Q: What does SG4 give for Sc2Pd2Ge (C2/c) (remark: doubtful: it includes the strain energy of another functional's geometry)?
A: The formation energy is -0.91 eV atom⁻¹.

Q: What does DFT-PBEsol give for the (11-20) surface of LaCuS2 (P3m1) (12.1 Å film)?
A: The E_vac − E_CBM is 2.57 eV.

Task: estimate the optB88-vdW result for Nb3Ru5B2 (P4/mbm).
Answer: DOS within ~0.4 eV of E_F 0.341 states/eV per atom

Q: What does hybrid DFT (HSE06) give for a gallium substitutional on tin (Ga_Sn) (site 3 of 4) in Sn4Si4CGe7 (Cm) (Ga doping level: 25%)?
A: The computed occupied-unoccupied gap is 0.000 eV.

Q: What does hybrid DFT (HSE06) give for the (101) surface plane of scheelite-type calcium tungsten oxide (4.7 Å thick layer)?
A: The ionisation energy is 8.36 eV.

Q: What does DFT (LDA) give for Pb substituting for Li in Cs2LiTlCl6 (Fm-3m) (1 in 4) (remark: doubtful: it includes the strain energy of another functional's geometry)?
A: The substitution energy E_sub is 2.26 eV.

Q: What does DFT-PBEsol give for In substituting for Ir in Ba2IrO4 (I4/mmm) (1 in 5)?
A: The DOS within ~0.4 eV of E_F is 0.406 states/eV per atom.

Q: What does r2SCAN-L give for the (110) surface plane of CaSc4Ga5 (P4/mmm) (9.5 Å thick layer)?
A: The DOS within ~0.2 eV of E_F is 0.612 states/eV per atom.

Q: What does hybrid DFT (HSE06) give for the (110) surface plane of La2AsSb (P4/mmm) (15.7 Å thick layer)?
A: The DOS within ~0.2 eV of E_F is 0.042 states/eV per atom.

Task: estimate the HSE12s result for a silver substitutional on tin (Ag_Sn) (site 1 of 3) in Sn5HgSe6 (C2/m) (1 out of 15).
Answer: DOS within ~0.4 eV of E_F 0.214 states/eV per atom

Task: estimate the DFT (LDA) result for SnSi3As4S4 (P1).
Answer: harmonic average of the effective mass of holes over crystal directions 1.829 m₀

Task: estimate the hybrid DFT (HSE06) result for the (100) surface plane of YFe2Ge2 (I4/mmm) (7.9 Å thick layer).
Answer: DOS within ~0.2 eV of E_F 0.274 states/eV per atom, spin polarization near E_F 32.14 % and largest atomic spin magnetic moment 2.795 μ_B